First-principles data

Ti3Fe5P4 in Pm by r²SCAN → 3d orbital population per Ti atom (occupied states) 3.1, barycentre of the filled part of the Ti 3d band referenced to the Fermi energy -2.54 eV, 3d orbital population per Fe atom (occupied states) 6.9, barycentre of the filled part of the Fe 3d band referenced to the Fermi energy -2.58 eV, 3p orbital population per P atom (occupied states) 3.8, barycentre of the filled part of the P 3p band referenced to the Fermi energy -5.31 eV
orthorhombic PdRhYLa in Amm2, no. 38 by r²SCAN → La-site Vzz -6.02 ×10²¹ V/m², EFG asymmetry parameter η at the La site 0.57, magnitude of CQ(La) 30.0 MHz, La NQR frequency ν_NQR (highest line) 6.21 MHz, Y-site Vzz 2.33 ×10²¹ V/m², EFG asymmetry parameter η at the Y site 0.71
rhombohedral Cr3MnMg2S8 in R-3m, no. 166 by r²SCAN → magnitude of CQ(Mn) 7.76 MHz, Mn NQR frequency ν_NQR (highest line) 2.33 MHz, Cr-site Vzz -0.96 ×10²¹ V/m², EFG asymmetry parameter η at the Cr site 0.78, magnitude of CQ(Cr) 3.49 MHz, Cr NQR frequency ν_NQR (highest line) 1.92 MHz
CsUBr5 in C2/c by r2SCAN+U → conduction-band density-of-states effective mass 13 mₑ, effective density of states for electrons at T = 300 K 1.2e+21 cm^-3, energy separation to the next conduction band of the same spin 0.21 eV, effective mass (holes) 26 mₑ, effective hole mass for density of states calculations 10 mₑ, effective density of states in the valence band at 300 K 8.4e+20 cm^-3